InGa₂P₂As (Imm2, #44)
functional: PET-OMat-S (machine-learned potential)
bulk modulus B: 64 GPa

Mn₂PAsS₆ (Cm, #8), sheet, number of layers: 1
functional: rev-vdW-DF2
avg. NN distance r_NN: 2.200 Å
height difference Δz between the highest and lowest atoms: 3.128 Å
unit-cell parameter a: 5.945 Å

LaCuSi (P6₃/mmc, #194), Ga on the Si site (Ga_Si), site fraction 1/8
functional: GGA-PBEsol
unit-cell parameter a: 4.200 Å
cell length c: 8.196 Å
average distance from the dopant site to its 3 nearest neighbors: 2.481 Å
relative change in volume per atom: 0.661 %

GaBN₂ (P3m1, #156)
functional: LDA
calculated maximum gap around the Fermi energy: 3.444 eV
calculated HOMO-LUMO energy gap ΔE_HL: 3.444 eV

MgCd₅O₆ (C2, #5)
functional: SevenNet-0+D3(BJ) (machine-learned potential)
enthalpy of formation: -1.31 eV per atom

(100) VRuN surface (I4̄m2, #119), t_film = 6.1 Å
functional: r²SCAN
E_vac − E_F: 4.18 eV

BiSbSeTe₂ (P2/m, #10), sheet, number of layers: 1
functional: optB88-vdW
energy of cleavage: 0.36 J/m^2

ScVNO (R3m, #160)
functional: GGA-PBEsol
remark: doubtful
V/N: 9.7 Å^3/atom

(010) orthorhombic PtSi surface (Pnma, #62), t_film = 5.5 Å
functional: GGA-PBE
avg. NN distance r_NN: 2.397 Å
film thickness (nucleus to nucleus): 3.502 Å
smallest interatomic separation: 2.383 Å

SnSi₇ (Amm2, #38), neutral Si-on-Sn antisite (Si_Sn), calculated in a cell of 32 atoms
functional: AM05
calculated maximum gap around the Fermi energy: 0.335 eV
calculated HOMO-LUMO energy gap ΔE_HL: 0.335 eV

MoVS₂Te₂ (P3m1, #156)
functional: HSE
highest spin moment of any atom: 1.054 μ_B

Pt3S2Se4 (C2/m), neutral Se vacancy (site 1 of 2), 27-atom cell, from the pure elements
functional: PBE+D3(BJ)
E_form: 2.01 eV

CdZnTe₂ (Cm, #8)
functional: bond-order (force field)
V/N: 30.5 Å^3/atom

Ca₆Ag₆SbAsP₄ (P6̄, #174)
functional: PET-MAD-S 1.6 (machine-learned potential)
enthalpy of formation: -0.85 eV per atom

GaAlAs₂ (P3m1, #156)
functional: HSEsol
calculated minimum direct energy gap: 1.733 eV

BiYO2Te (I4mm), neutral Y vacancy, 25-atom cell
functional: LDA
remark: doubtful
total magnetization of the cell: 0.156 μ_B
highest spin moment of any atom: 0.023 μ_B